Within harmonic transition-state theory on optB88-vdW//rev-vdW-DF2, the loss of one H atom from adsorbed AlHCl2 to the Co(0001) surface, leaving AlCl2* and H* (remark: the same calculation in rev-vdW-DF2 missed its lab check on barriers; a bond is so stretched that an adsorbate may be little more than its pieces; no saddle, as the path falls straight to the products) is found to have a log10(kf/s⁻¹) at 200 °C of 12.5, a log10(kf/s⁻¹) at 300 °C of 12.4 and a log10(kf/s⁻¹) at 400 °C of 12.3.